Calculated properties

compound  space group  case  functional  remark  result
F on O's site in amorphous In-Zn oxide (In:Zn = 5:1)  -  at an O site originally bonded to Zn at 1.90 Å, In at 2.09 Å, In at 2.22 Å  HSE  a learned potential made the glass; not checked against measurements; one site in one model  energy of reaction of ½F$_2$ with the oxygen vacancy of charge 0 to give a filled site of charge +1 (Fermi level at the bottom of the conduction band, negative if energetically favourable) -6.47 eV; energy of reaction of ½F$_2$ with the oxygen vacancy of charge +2 to give a filled site of charge +1 (Fermi level at the bottom of the conduction band, negative if energetically favourable) -3.47 eV
the reaction SiCl2* → SiCl* + Cl* on Si-terminated C54-TiSi2(111) precovered with 17.6 Si per nm²  -  1.36 nm² cell  RPBE//rev-vdW-DF2  not checked against measurements; the surface itself rearranges; the layer rearranges into a lower form than its reference; an adsorbed state may be short-lived; the layer has a lower arrangement that the search missed; the search may have missed a lower arrangement of the layer  ΔE$_{rxn}$ (species adsorbed separately) 0.17 eV
amorphous SiO$_2$ surface with OH at an areal density of 4.1 nm⁻²  -  surface O atom (bonded to Si, and to C of the adsorbate; accepting an H bond from O; 0.4 Å below the adsorbate-free surface's top heavy atom) beside reacted CH2 (turned into CH3 (with H from the slab, on O)), 0.69 nm⁻² coverage  r2SCAN+rVV10  one small patch, and a learned potential made the glass; the surface is metastable, as it has a lower form; other products may be lower  O–Si bond length 1.63 Å; surface–adsorbate O–C bond length 1.44 Å; H···acceptor distance of the hydrogen bond accepted from O 1.86 Å
Pca2_1 HfO$_2$:Zr (25% of cation sites) with the dopants placed in successive adjacent cation planes perpendicular to the polar phase's c axis  -  σ = 0, Hf$_{24}$Zr$_8$O$_{64}$ supercell  r2SCAN+rVV10  -  cell length a 5.240 Å; lattice constant b 5.029 Å; lattice constant c 5.053 Å
GaN  P6$_3$mc  N-site P at a c-type TSD, b = [0001], line direction [0001], lowest-energy core found, one defect every 10.4 Å along the line  dielectric-dependent r2SCAN hybrid on r2SCAN geometries  the same calculation in r2SCAN missed its lab check in Si; the core shifts or is rebuilt, so it depends on the defects' spacing  segregation energy from the bulk (charge state 0) to the dislocation core (charge state +2), Fermi level at mid-gap, sign chosen so that positive means attraction 3.58 eV
the reaction Mo(C6H6)2(g) + 3 NH3(g) → Mo(s) + 9/2 C2H4(g) + 3 HCN(g)  -  -  optB88-vdW//rev-vdW-DF2  this method missed its lab check, putting depositions too far uphill  reaction energy (electronic) 5.56 eV; ΔG at 200 °C with each gas at 1 bar 1.93 eV; ΔG at 300 °C with each gas at 1 bar 1.26 eV; ΔG at 400 °C with each gas at 1 bar 0.60 eV
IrSi  Pnma  0.2 at.% Si-rich  PBEsol + dilute-defect thermodynamics  the same calculation in r2SCAN missed its lab check on diffusion in compounds; the perfect crystal would probably distort at 0 K; the crystal distorts easily, so it may depend on the cell; may not be converged with the cell's size  sum of effective vacancy formation and migration energies for Si vacancy diffusion along b at 300 °C 4.83 eV; Arrhenius activation energy of D$_b$ for the Ir antisite-vacancy pair at 300 °C, including defect formation and migration 9.01 eV; E$_a$^eff (Ir_i, b axis, 300 °C), formation + migration 5.18 eV; E$_a$^eff (Si_i, b axis, 300 °C), formation + migration 1.89 eV
gaseous Mo(CH3O)Cl3  -  -  ωB97M-V//ωB97X-D3(BJ)  the singlet is spin-contaminated, so the true gap may be twice this  singlet–triplet energy difference (singlet minus triplet) 34.9 kJ mol⁻¹
CuNbTe$_2$  P2$_1$/m  at the r2SCAN equilibrium geometry, lattice constants ordered b < a < c  r2SCAN + spin-orbit coupling + Boltzmann transport with a constant relaxation time  the same calculation in r2SCAN missed its lab check on Hall coefficients for a constant mean free path; so anisotropic that a polycrystal's value can lie far from the mean  orientationally averaged weak-field ordinary Hall coefficient at 295 K -3.41 ×10⁻¹⁰ m³/C
low-density a-InGaZnO$_4$ model with ρ = 5.24 g·cm⁻³  -  H atom (neighbours Zn at 1.68 Å (which has 2 O), In at 1.90 Å (4 O); nearest O at 2.78 and 2.80 Å) at an O vacancy holding one H (charge 0; as H on metal; the missing O was bonded to 1 In and 2 Zn; nearest metals Zn at 1.9 Å, In at 2.4 Å, Zn at 2.9 Å, Ga at 3.1 Å and Ga at 3.4 Å)  LAK on r2SCAN geometries  not checked against measurements; a learned potential made the glass; the structure isn't a minimum in HSE06; this form is never the stable one in HSE06  isotropic part of the ¹H hyperfine tensor 44.1 MHz; weakest principal hyperfine coupling to the hydrogen-1 nucleus 39.2 MHz; ¹H HFCC (intermediate-magnitude principal component) 41.3 MHz; largest-magnitude eigenvalue of the ¹H hyperfine matrix 51.7 MHz
the aqueous cleavage of the Si-O bond of Si(OH)3-OSi(OH)F2 (a cluster model of SiO2) by HF with H3O⁺  -  3 further explicit waters, etchant at 1 mol/L, its parts already together, associative path  ωB97M-V/C-PCM//B3LYP-D4  this method missed its lab check; the change with temperature is unreliable  log10 of the Eyring rate constant per bond (s⁻¹) at 80 °C and 1 M preassociated etchant 0.6
a-In–Ga–Zn–O with cation ratio In:Ga:Zn = 2:1:2  -  O atom (bonded to 1 In, 1 Ga and 2 Zn; 2.80 Å from the defect) at an O vacancy holding two H (charge +2; as one H on metal and a hydroxyl; the missing O was bonded to 2 In, 1 Ga and 1 Zn; nearest metals Zn at 1.9 Å, In at 2.2 Å, Ga at 2.4 Å, In at 2.6 Å and Zn at 3.2 Å)  r²SCAN  not checked against measurements; a learned potential made the glass; without the cell's charged background, about 0.2 eV higher per unit of positive charge; with the core hole its sign may differ  initial-state O 1s core-level binding energy shift relative to the O average in the defect-free film 0.50 eV; defect-induced initial-state shift in the O 1s binding energy of the same atom 0.25 eV